compound  symmetry  system  theory  calculated direct gap Eg,dir [eV]
C15Bi2O15W3  No. 2  at 1 GPa  DFT-HSE06  2.729